Compound & Symmetry & System & Theory & Result & experiment \\
\hline
wurtzite GaP & P63mc & (11-20) surface, 7.8 Å film & PBE & electron affinity (EA) 3.80 eV & GaP (F-43m): electron affinity 4 eV (300 K) \\
GeSiC & P3m1 & neutral vacant Si site (3-fold site), pure-element reservoirs, 24-atom supercell & PET-MAD-S 1.6 (machine-learned potential) & E_f -0.26 eV & - \\